First-principles data

Task: estimate the transition-state theory on r2SCAN+rVV10 result for the etch step (*O)SiF3 + Cl2(g) → *OCl + SiClF3(g) (Cl2 breaking the last Si-O back bond; once the site has reacted with 2 HF) on amorphous SiO2 surface with an F coverage of 4.1 nm⁻² (Si site with initial d(Si–F) = 1.56, 1.57, 1.57 Å and d(Si–O) = 1.60 Å, 1.45 nm² supercell) (remark: this method missed its lab check on barriers; a lower path may exist; one patch of a glass that a learned potential made; one site of one small amorphous model; the surface is metastable, as it has a lower form).
Answer: log10(rate/s⁻¹) per free site, from the gas at 1 Torr and 25 °C -45.3, log10(rate/s⁻¹) per free site, from the gas at 1 Torr and 250 °C -25.1, log10(rate/s⁻¹) per free site, from the gas at 1 Torr and 600 °C -14.2, log10 of the rate constant (s⁻¹) from the adsorbed state at 25 °C -39.4, log10 of the rate constant (s⁻¹) from the adsorbed state at 250 °C -17.8 and log10 of the rate constant (s⁻¹) from the adsorbed state at 600 °C -6.3